{"formula": "tantalum metal", "sg": "#229", "case": "zirconium replacing tantalum at the pure screw (1/2)⟨111⟩ dislocation, Burgers vector 1/2⟨111⟩, line along ⟨111⟩, one defect per 8.5 Å of line", "xc": "PBEsol", "distance between Zr and its closest neighboring atom in the bulk [Å]": 2.88, "net charge on the zirconium atom from Löwdin population analysis, in the bulk [e]": -0.04}